Calculated properties

| crystal | space group | system | method | remark | result |
|---|---|---|---|---|---|
| hexagonal TiNiC | P-62m | neutral V_Ni, 27-atom cell | DFT (PBEsol) | doubtful: the average over energy may be far from the value at the Fermi level itself, and can even change the other way | density of states N(E) averaged over approximately E_F ± 0.4 eV 0.507 states/eV per atom |
| Pt3GaO8 | R-3m | neutral Ga interstitial, 24-atom cell, from the pure elements | GAM | doubtful: it includes the strain energy of another functional's geometry | ΔE_f -2.12 eV |
| monoclinic Pd2Au2Cu | C2/m | - | PET-OMAD-S (machine-learned potential) | - | enthalpy of formation -0.09 eV atom⁻¹ |
| ZrTi2Nb2N5 | I4mm | C substituting for N (next to 5 Ti and 1 Zr), 1 in 25 | DFT (r2SCAN) | - | density of states N(E) averaged over approximately E_F ± 0.4 eV 0.378 states/eV per atom |
| V7Rh | I4/mmm | Mo substituting for V (next to 1 Rh and 13 V), 1 in 28 | DFT (r2SCAN) | - | energy of substitution -0.10 eV |
| orthorhombic CdGePAs | I212121 | - | DFT (r2SCAN) | - | volume per atom 23.8 A^3/atom |
| AcZnPO | P4/nmm | - | r2SCAN+D3(BJ) | doubtful: it includes the strain energy of another functional's geometry | enthalpy of formation -2.08 eV atom⁻¹ |
| orthorhombic CoPt3Cu2 | Pmm2 | (110) surface, 4.3 Å film | EAM (force field) | - | surface energy σ 2.17 J/m² |
| monoclinic Cd4HgTe5 | Cm | (010) surface, 9.2 Å film | PET-OMat-S (machine-learned potential) | - | surface energy σ 0.17 J/m² |
| tetragonal Zr2Ir2NiCuAl2 | P-4m2 | neutral Ni_Al, 32-atom cell, from the pure elements | DFT (PBEsol) | - | ΔE_f 1.65 eV |
| monoclinic Ag2Sn3Se8 | C2/m | - | PET-MAD-S 1.6 (machine-learned potential) | - | lowest Γ-point phonon frequency excluding acoustic modes (imaginary reported as negative) 26.84 cm^-1 |
| monoclinic GaIn4AsPSb3 | Pm | - | HSE12 | doubtful: it includes the strain energy of another functional's geometry | E_mix (ref. GaIn4As2Sb3 and GaIn4P2Sb3, both R3m) 0.307 meV/atom |